Calculated properties

## baddeleyite (zirconium(IV) oxide), calcium dopant on a zirconium site complexed with a silicon dopant on a zirconium site (Ca_{Zr}–Si_{Zr}), charge -1, spin 1/2, about C1 symmetry, nucleus: Zr with 7 O at 2.07 to 2.28 Å, 2.18 Å from the atom with the most spin
DD-PBE0 on HSE06 geometries results
remark: this charge is never the stable one; the isotropic part lacks core polarization
axial ⁹¹Zr hyperfine coupling b (A∥ = a + 2b): -1.93 MHz

## ordered Hf0.5Zr0.5O2 [Pc, monoclinic], lanthanum dopant on a hafnium site complexed with a missing oxygen atom (La_{Hf}–V_{O}), polar orthorhombic phase, Hf and Zr in alternate (001) planes, charge 0, spin 1/2, on the O site with 2 Hf and 1 Zr at a mean 2.11 Å, about C1 symmetry, nucleus: Zr with 7 O at 2.04 to 2.27 Å, 3.53 Å from the atom with the most spin
r2SCAN on HSE06 geometries results
remark: the isotropic part lacks core polarization; in a test radical the isotropic part was over 25% off the all-electron value
axial ⁹¹Zr hyperfine coupling b (A∥ = a + 2b): -0.67 MHz

## zircon-type ZrSiO4, nitrogen dopant on an oxygen site complexed with a nitrogen dopant on an oxygen site (N_{O}–N_{O}), charge -1, spin 1/2, about C1 symmetry, nucleus: Zr with 2 N at 2.04 to 2.26 Å and 6 O at 2.17 to 2.38 Å, 2.26 Å from the atom with the most spin
HSE results
remark: this charge is never the stable one; the isotropic part lacks core polarization
axial ⁹¹Zr hyperfine coupling b (A∥ = a + 2b): 0.50 MHz

## alpha-aluminum(III) oxide, carbon dopant on an aluminum site complexed with a zirconium dopant on an aluminum site (C_{Al}–Zr_{Al}), charge -1, spin 1/2, about C1 symmetry, nucleus: Zr with 7 O at 1.91 to 2.82 Å and 1 C at 2.24 Å, part of the defect, 2.24 Å from the atom with the most spin
PBEsol on HSE06 geometries results
remark: this charge is never the stable one; the isotropic part lacks core polarization
axial ⁹¹Zr hyperfine coupling b (A∥ = a + 2b): -8.37 MHz

## low quartz (silicon(IV) oxide), sulfur dopant on an oxygen site complexed with a zirconium dopant on a silicon site (S_{O}–Zr_{Si}), charge +1, spin 1/2, about C1 symmetry, nucleus: Zr with 5 O at 1.90 to 2.57 Å and 1 S at 2.75 Å, part of the defect, 2.75 Å from the atom with the most spin
PBEsol on HSE06 geometries results
remark: the isotropic part lacks core polarization
axial ⁹¹Zr hyperfine coupling b (A∥ = a + 2b): 0.29 MHz